DFT results

- amorphous indium zinc oxide with an atomic In:Zn ratio of 1:3, Zn atom (bonded to 4 O; 3.17 Å from the defect) at an O vacancy holding one H (charge +1; as H on metal; the missing O was bonded to 1 In and 3 Zn; nearest metals Zn at 1.7 Å, Zn at 2.2 Å, In at 2.2 Å, Zn at 2.5 Å and Zn at 3.2 Å): r²SCAN (remark: not checked against measurements; a learned potential made the glass; without the cell's charged background, about 0.2 eV higher per unit of positive charge; with the core hole its sign may differ) Zn 1s BE shift (initial state only) vs. mean Zn BE of the defect-free film -0.17 eV, Zn 1s binding energy shift without final-state effects, relative to the same atom in the absence of the defect -0.11 eV
- amorphous gallium zinc oxide with an atomic Ga:Zn ratio of 1:5, Zn atom (bonded to 5 O; 3.58 Å from the defect) at an O vacancy (charge 0; the missing O was bonded to 4 Zn; nearest metals Zn at 1.6 Å, Zn at 1.7 Å, Zn at 1.9 Å, Zn at 2.4 Å and Zn at 3.1 Å): r²SCAN (remark: not checked against measurements; a learned potential made the glass; with the core hole its sign may differ) Zn 1s BE shift (initial state only) vs. mean Zn BE of the defect-free film -0.15 eV, Zn 1s binding energy shift without final-state effects, relative to the same atom in the absence of the defect -0.32 eV
- amorphous indium zinc oxide with an atomic In:Zn ratio of 1:5, Zn atom (bonded to 5 O; 3.33 Å from the defect) at two interstitial H from a split H2 (charge 0; as one H on metal and a hydroxyl; the metals nearest to either H are Zn at 1.7 Å, Zn at 1.7 Å, Zn at 2.3 Å, Zn at 2.4 Å and Zn at 2.6 Å): r²SCAN (remark: not checked against measurements; a learned potential made the glass; with the core hole its sign may differ) Zn 1s BE shift (initial state only) vs. mean Zn BE of the defect-free film 0.13 eV, Zn 1s binding energy shift without final-state effects, relative to the same atom in the absence of the defect -0.18 eV
- amorphous gallium zinc oxide with an atomic Ga:Zn ratio of 1:2, Zn atom (bonded to 4 O; 3.98 Å from the defect) at an O vacancy holding two H (charge 0; as two H on metals; the missing O was bonded to 1 Ga and 3 Zn; nearest metals Ga at 1.7 Å, Zn at 2.2 Å, Zn at 2.4 Å, Zn at 2.5 Å and Zn at 3.3 Å): r²SCAN (remark: not checked against measurements; a learned potential made the glass; includes a lasting rearrangement of the glass; with the core hole its sign may differ) Zn 1s BE shift (initial state only) vs. mean Zn BE of the defect-free film 0.26 eV, Zn 1s binding energy shift without final-state effects, relative to the same atom in the absence of the defect 0.13 eV
- amorphous gallium zinc oxide with an atomic Ga:Zn ratio of 1:1, Zn atom (bonded to 4 O; 3.04 Å from the defect) at an O vacancy with one H 2.2 Å away (charge -1; as H on metal; the missing O was bonded to 2 Ga and 2 Zn; the metals nearest to the vacant site are Ga at 1.4 Å, Ga at 1.6 Å, Zn at 2.1 Å, Zn at 2.6 Å and Zn at 2.7 Å): r²SCAN (remark: not checked against measurements; a learned potential made the glass; metals trap two of the electrons; without the cell's charged background, about 0.2 eV higher per unit of positive charge; with the core hole its sign may differ) Zn 1s BE shift (initial state only) vs. mean Zn BE of the defect-free film -0.09 eV, Zn 1s binding energy shift without final-state effects, relative to the same atom in the absence of the defect 0.24 eV
- amorphous Ga-Zn oxide (Ga:Zn = 2:1), Zn atom (with a share of the trapped electrons; neighbours O at 1.98, 2.02 and 2.09 Å; nearest metal Ga at 2.37 Å; 3.27 Å from the defect) at interstitial H (charge -1; as a hydroxyl; nearest metals Ga at 2.4 Å, Ga at 2.4 Å, Ga at 2.6 Å, Ga at 2.9 Å and Ga at 3.0 Å): r²SCAN (remark: not checked against measurements; a learned potential made the glass; metals trap two of the electrons; includes a lasting rearrangement of the glass; without the cell's charged background, about 0.2 eV higher per unit of positive charge; with the core hole its sign may differ) Zn 1s BE shift (initial state only) vs. mean Zn BE of the defect-free film 0.43 eV, Zn 1s binding energy shift without final-state effects, relative to the same atom in the absence of the defect 0.07 eV
- amorphous 1:1:4 indium-gallium-zinc oxide, Zn atom (bonded to 5 O; 3.73 Å from the defect) at an O vacancy with one H 2.1 Å away (charge -1; as H on metal; the missing O was bonded to 1 Ga and 2 Zn; the metals nearest to the vacant site are Ga at 1.5 Å, Zn at 1.6 Å, Zn at 1.9 Å, Ga at 3.3 Å and Zn at 3.4 Å): r²SCAN (remark: not checked against measurements; a learned potential made the glass; it may ionize in a larger cell; metals trap two of the electrons, and in HSE06 such forms are almost never as stable as charge +1; without the cell's charged background, about 0.2 eV higher per unit of positive charge; with the core hole its sign may differ) Zn 1s BE shift (initial state only) vs. mean Zn BE of the defect-free film -0.49 eV, Zn 1s binding energy shift without final-state effects, relative to the same atom in the absence of the defect 0.04 eV
- amorphous In-Zn oxide (In:Zn = 2:1), Zn atom (bonded to 5 O; to 4 O without the defect; 2.28 Å from the defect) at interstitial H (charge +1; as a hydroxyl; nearest metals Zn at 2.3 Å, Zn at 2.4 Å, In at 2.7 Å, Zn at 2.9 Å and In at 2.9 Å): r²SCAN (remark: not checked against measurements; a learned potential made the glass; without the cell's charged background, about 0.2 eV higher per unit of positive charge; with the core hole its sign may differ) Zn 1s BE shift (initial state only) vs. mean Zn BE of the defect-free film 0.21 eV, Zn 1s binding energy shift without final-state effects, relative to the same atom in the absence of the defect 0.04 eV
- amorphous In-Ga-Zn oxide (In:Ga:Zn = 1:3:6), Zn atom (bonded to 4 O; 3.14 Å from the defect) at interstitial H (charge -1; as a hydroxyl; nearest metals Ga at 2.5 Å, Zn at 2.5 Å, In at 3.0 Å, In at 3.0 Å and Ga at 3.0 Å): r²SCAN (remark: not checked against measurements; a learned potential made the glass; it may ionize in a larger cell; metals trap two of the electrons, and in HSE06 such forms are almost never as stable as charge +1; without the cell's charged background, about 0.2 eV higher per unit of positive charge; with the core hole its sign may differ) Zn 1s BE shift (initial state only) vs. mean Zn BE of the defect-free film -0.47 eV, Zn 1s binding energy shift without final-state effects, relative to the same atom in the absence of the defect -0.01 eV
- amorphous In-Zn oxide (In:Zn = 1:2), Zn atom (bonded to 4 O; 3.43 Å from the defect) at an O vacancy (charge 0; the missing O was bonded to 1 In and 2 Zn; nearest metals Zn at 1.6 Å, Zn at 1.6 Å, In at 1.9 Å, Zn at 3.3 Å and Zn at 3.4 Å): r²SCAN (remark: not checked against measurements; a learned potential made the glass; with the core hole its sign may differ) Zn 1s BE shift (initial state only) vs. mean Zn BE of the defect-free film 0.07 eV, Zn 1s binding energy shift without final-state effects, relative to the same atom in the absence of the defect 0.01 eV